Calculated properties

1. Zr19TiSnSb12N3 [P312]: DFT (r2SCAN) density 7.65 g/cm³, energy above competing phases 62 meV/atom, cohesive energy 5.42 eV/atom, states at Fermi level 0.56 per eV per atom
2. Ca9As2S6 (2-1-12) surface [P-31m]: DFT (r2SCAN) surface energy 0.5 J/m2
3. zircon-type scandium vanadate, ion: H, by: interstitial, directions: 3: HSE06 (on a learned potential's structures, which DFT didn't relax again where its forces were small, with any size correction from that potential's own relaxations, and in HSE06's lattice) migration barrier for interstitial H in all three directions, by HSE06 0.60 eV
4. Nb24As17S10 [Cm]: DFT (r2SCAN) energy of formation -0.9 eV/atom
5. AgPbZn2(AsO4)3 [C2/c]: hybrid DFT (HSE06) calculated least direct gap 1.25 eV, calculated band gap with spin-orbit coupling 1.15 eV
6. Ta6NiOs (201) surface [Pm-3], no spin: DFT (r2SCAN) work function 4.2 eV
7. Hf4Zr16O37S [P1]: DFT (r2SCAN) shear modulus 90 GPa, Young's modulus 228 GPa
8. CsSn3Se6 [P-31m]: r2SCAN+rVV10 bulk modulus 23 GPa
9. ferric arsenate (FeAsO4) [P3_121]: r2SCAN+rVV10 net moment 0.0 μB/atom
10. Ta3SbSe6 [P6_322]: r2SCAN+rVV10 density 8.37 g/cm³, energy above competing phases 94 meV/atom, cohesive energy 5.15 eV/atom, states at Fermi level 0.06 per eV per atom
11. zinc silicate (Zn2SiO4) [R-3]: the study of doping limits (r2SCAN, against HSE06's band edges) p-type doping limit above the valence-band top 1.06 eV
12. GaPHF [P-3m1]: r2SCAN+rVV10 bulk modulus 25 GPa